Simulation summary

Mo$_5$Ta$_4$ (space group I4/mmm), Nb$_{\mathrm{Ta}}$, 1 in 12 by rev-vdW-DF2 (remark: doubtful: it includes the strain energy of another functional's geometry) → ΔE$_{sub}$ 0.10 eV
Mn$_2$CuS$_4$ (space group I4$_1$/amd), Zn$_{\mathrm{Mn}}$, 1 in 8 by HSE06 hybrid DFT → ΔE$_{sub}$ 1.07 eV